Calculated properties

Within optB88-vdW, the (100) surface of SrZnIn2Sn (I4mm) (9.5 Å film) is found to have a density of states N(E) averaged over approximately EF ± 0.2 eV of 0.486 states/eV per atom.

Within r2SCAN+SOC, Ru4PdSi5 (P4/mmm) is found to have a density of states N(E) averaged over approximately EF ± 0.2 eV of 0.182 states/eV per atom.